DFT results

Q: What does HSE06 give for a tungsten substitutional on aluminum (WAl) in wurtzite AlN (charge +1, spin 1, about C3v symmetry, nucleus: N with 3 Al at 1.90 to 1.92 Å and 1 W at 1.97 Å, 1.97 Å from the atom with the most spin, mean of 3 alike)?
A: The ¹⁴N principal hyperfine coupling constant (smallest in magnitude) is 1.42 MHz, the ¹⁴N HFC principal value A_ii (second largest in magnitude) is -2.64 MHz, the largest-magnitude principal value of the ¹⁴N hyperfine tensor is -3.64 MHz and the core-polarization correction to the ¹⁴N Fermi-contact hyperfine coupling is -1.00 MHz.